DFT results

crystal	system	theory	remark	relative energy ΔE referenced to 0.875 perovskite BaTiO3 and 0.125 perovskite NdAlO3 [meV per formula unit]
perovskite BaTiO3 with 1 Nd for Ba and 1 Al for Ti in 8 formula units	one quasi-random cell, stress-free	r2SCAN+rVV10	not checked against measurements	120.1